Calculated properties

With RPBE on rescaled r²SCAN geometries, we obtain for interstitial C paired with Mn substituting for Ru in elemental ruthenium in P63/mmc (supercell of 96 sites, pair distance 4.50 Å, 1 shared host neighbour, C with 6 neighbouring Ru) (remark: not checked against measurements; the functionals find different magnetic states) an E_bind (> 0 attractive, < 0 repulsive) of 0.038 eV.
Calculations on interstitial C paired with W substituting for Mo in molybdenum in Im-3m (supercell of 108 sites, pair distance 4.84 Å, 1 shared host neighbour, C with 6 neighbouring Mo) with r²SCAN (remark: not checked against measurements) yield an E_bind (> 0 attractive, < 0 repulsive) of 0.016 eV.
Calculations on one Y atom on free-standing pristine monolayer InSe with r²SCAN+rVV10 (remark: this method missed its lab check; a lower state that displaces an atom of the sheet isn't counted) yield an adsorption energy at the most stable site, relative to the isolated atom (positive = bound) of 3.50 eV and an energy relative to bulk Y at its deepest site of 0.83 eV.